Computed values

## Cs$_2$As$_3$ (Fmmm)
G0W0 with spin-orbit coupling results
computed bandgap energy: 1.55 eV

## K2AgAs (Cmcm)
DD-r2SCANH with spin-orbit coupling results
computed bandgap energy: 2.22 eV

## MoTe2 (P63/mmc)
DD-r2SCANH with spin-orbit coupling results
computed bandgap energy: 0.83 eV
experiment: band gap = 1.0 eV (indirect, bulk)

## AlHoSiO (P4/nmm)
DFT-r2SCAN results
remark: 4f levels left out
computed bandgap energy: 0.07 eV